{"formula": "2H-molybdenum diselenide", "xc": "GGA-PBE", "a-axis lattice constant [Å]": 3.321, "unit-cell parameter c [Å]": 15.143, "experiment": "a = 3.287, c = 12.925 Å (drysdallite)"}
{"formula": "ZrAu2", "sg": "I4/mmm", "xc": "r2SCAN meta-GGA", "μ_spin(Zr) [Bohr magnetons]": 0.22}